Calculated properties

r²SCAN predicts that NiSi (Pmmn, No. 59) has a shear modulus of 81 GPa and a Young's modulus of 212 GPa. Experimentally, NiSi (Pnma) has a Young's modulus of 132 GPa (average for polycrystalline thin film).
r²SCAN predicts that Gd7Sc8VO16 (R-3m) has a shear modulus of 54 GPa and a Young's modulus of 140 GPa.
r²SCAN predicts that Hf3InRu4 (R-3m, No. 166) has a shear modulus of 97 GPa and a Young's modulus of 252 GPa.
r²SCAN predicts that Fe3GaNi4 (I4/mmm, No. 139) has a shear modulus of 78 GPa and a Young's modulus of 205 GPa.
r²SCAN predicts that AlAsO3 (R-3) has a shear modulus of 31 GPa and a Young's modulus of 74 GPa.
r²SCAN predicts that Co8LaPr3Sb8 (P4/mmm, No. 123) has a shear modulus of 49 GPa and a Young's modulus of 125 GPa.
r²SCAN gives Mn3Pd5 (Cmmm, No. 65) a shear modulus of 63 GPa and a Young's modulus of 167 GPa.
r²SCAN predicts that Ba2ZrF8 (Pnma) has a shear modulus of 27 GPa and a Young's modulus of 71 GPa.